Computed values

In1 Ni4 (Imma) by DFT (LDA) → average DOS within approximately ±0.2 eV of the Fermi level 1.237 states/eV per atom, DOS spin polarization near E_F -26.41 %, largest single-site spin moment (m_max) 0.230 μB